AlHg2KS4 in I222 was studied in r2SCAN+rVV10 shifted to the HSE06 gap, where its na(589 nm) equals 2.61, its real part of the refractive index for E ∥ b at 589 nm equals 2.45 and its index of refraction for c-polarized light (589 nm) equals 2.18.
In5TlS6 in P21/m was studied in r2SCAN+rVV10 shifted to the HSE06 gap, where its real part of the refractive index for E ∥ b at 589 nm equals 2.92, its principal refractive index at 589 nm (axis inclined 46° to c) equals 3.00 and its principal refractive index at 589 nm (40° from a) equals 3.35.
platinum disulphide in R-3m was studied in r2SCAN+rVV10 shifted to the HSE06 gap, where its ordinary refractive index at 589 nm equals 5.06 and its index of refraction for c-polarized light (589 nm) equals 4.09.
RbLaO2 in R-3m was studied in r2SCAN shifted to the HSE06 gap, where its ordinary refractive index at 589 nm equals 1.91 and its index of refraction for c-polarized light (589 nm) equals 1.82.
AlInCaS4 in Cmcm was studied in r2SCAN shifted to the HSE06 gap, where its na(589 nm) equals 2.18, its real part of the refractive index for E ∥ b at 589 nm equals 2.29 and its index of refraction for c-polarized light (589 nm) equals 2.30.
SnPb2BaBr8 in P2/m was studied in r2SCAN shifted to the HSE06 gap+SOC, where its principal refractive index at 589 nm (axis inclined 17° to c) equals 2.29, its real part of the refractive index for E ∥ b at 589 nm equals 2.29 and its principal refractive index at 589 nm (17° from a) equals 2.34.
Within r2SCAN+rVV10 shifted to the HSE06 gap, AuLiI6 in P-1 is found to have a principal refractive index at 589 nm (axis inclined 45° to c) of 2.07, a refractive index at 589 nm in a direction 28° from the b axis of 2.63 and a principal refractive index at 589 nm (44° from a) of 3.14.
Ag6V2O13As2 in C2/c was studied in r2SCAN shifted to the HSE06 gap, where its index of refraction for c-polarized light (589 nm) equals 2.21, its RI (589 nm, ⊥ bc plane) equals 2.31 and its real part of the refractive index for E ∥ b at 589 nm equals 2.34.
Within r2SCAN+rVV10 shifted to the HSE06 gap, potassium chloroaurate in P21/c is found to have a principal refractive index at 589 nm (9° from a) of 1.86, a real part of the refractive index for E ∥ b at 589 nm of 2.07 and a refractive index at 589 nm for light polarized nearly perpendicular to the ab plane of 2.20.
Within r2SCAN+rVV10 shifted to the HSE06 gap, Ga3NaTe5 in R32 is found to have an ordinary refractive index at 589 nm of 3.33 and an index of refraction for c-polarized light (589 nm) of 3.34.
PuCrMgO6 in P21/c was studied in r2SCAN shifted to the HSE06 gap, where its real part of the refractive index for E ∥ b at 589 nm equals 2.33, its principal refractive index at 589 nm (axis inclined 38° to c) equals 2.50 and its principal refractive index at 589 nm (34° from a) equals 2.71.
AlAgSrF6 in P-31c was studied in r2SCAN shifted to the HSE06 gap, where its ordinary refractive index at 589 nm equals 1.47 and its index of refraction for c-polarized light (589 nm) equals 1.45.
In3UBr2Cl6 in C2/m was studied in r2SCAN+U shifted to the HSE06 gap, where its principal refractive index at 589 nm (axis inclined 30° to c) equals 1.94, its real part of the refractive index for E ∥ b at 589 nm equals 2.13 and its principal refractive index at 589 nm (26° from a) equals 2.35.
Within r2SCAN+rVV10 shifted to the HSE06 gap, AlInZnTeSe3 in P1 is found to have a principal refractive index at 589 nm (52° from a) of 2.82, a refractive index at 589 nm in a direction 53° from the b axis of 2.85 and a principal refractive index at 589 nm (44° from a) of 3.01.
Within r2SCAN+rVV10 shifted to the HSE06 gap, NpHg2AgO6 in P-1 is found to have a principal refractive index at 589 nm (52° from a) of 2.34, a refractive index at 589 nm in a direction 45° from the b axis of 2.45 and a principal refractive index at 589 nm (axis inclined 38° to c) of 2.80.
Mn3O6H in Cm was studied in r2SCAN+U shifted to the HSE06 gap, where its principal refractive index at 589 nm (axis inclined 34° to c) equals 2.60, its real part of the refractive index for E ∥ b at 589 nm equals 2.80 and its principal refractive index at 589 nm (30° from a) equals 3.07.
ZnCl2·3H2O in P-1 was studied in r2SCAN+rVV10 shifted to the HSE06 gap, where its principal refractive index at 589 nm (30° from a) equals 1.59, its refractive index at 589 nm in a direction 31° from the b axis equals 1.61 and its principal refractive index at 589 nm (axis inclined 35° to c) equals 1.63.
Within r2SCAN+U shifted to the HSE06 gap, KNiVO4·H2O in Pmn21 is found to have a na(589 nm) of 1.87, a real part of the refractive index for E ∥ b at 589 nm of 1.92 and an index of refraction for c-polarized light (589 nm) of 1.94.
Within r2SCAN shifted to the HSE06 gap, ZrLa3K3O8 in R-3m is found to have an ordinary refractive index at 589 nm of 1.90 and an index of refraction for c-polarized light (589 nm) of 1.77.
Within r2SCAN shifted to the HSE06 gap, ZrCe2Se5 in Pnma is found to have a na(589 nm) of 3.30, a real part of the refractive index for E ∥ b at 589 nm of 3.44 and an index of refraction for c-polarized light (589 nm) of 3.31.
AcTlI4 in C2/m was studied in r2SCAN+rVV10 shifted to the HSE06 gap, where its RI (589 nm, ⊥ bc plane) equals 2.10, its real part of the refractive index for E ∥ b at 589 nm equals 2.16 and its index of refraction for c-polarized light (589 nm) equals 2.21.
AlBa3P3 in P21/c was studied in r2SCAN+rVV10 shifted to the HSE06 gap, where its principal refractive index at 589 nm (axis inclined 29° to c) equals 3.27, its principal refractive index at 589 nm (39° from a) equals 3.59 and its real part of the refractive index for E ∥ b at 589 nm equals 3.85.
PbSb2Te4 in R-3m was studied in r2SCAN+rVV10 shifted to the HSE06 gap, where its ordinary refractive index at 589 nm equals 5.13 and its index of refraction for c-polarized light (589 nm) equals 7.18.
Within r2SCAN+rVV10 shifted to the HSE06 gap, NpInRb2Br6 in P21/c is found to have a principal refractive index at 589 nm (23° from a) of 1.84, a principal refractive index at 589 nm (axis inclined 55° to c) of 1.86 and a real part of the refractive index for E ∥ b at 589 nm of 1.88.